According to PBE, Pd6Ge2Si (space group P-6) has a formation energy of -0.6 eV/atom.
According to LDA, GaB₂N₂As (space group Cm, no. 8) has a volume of 10 Å³/atom.
According to r²SCAN, HgCd₂STe₂ (space group Imm2, no. 44) (+0.8% uniaxial strain along [001]) has a volume of 32 Å³/atom.
According to PBE+U, NiBa₂SeO₆ (space group Fm3̄m, no. 225) has a volume of 13 Å³/atom.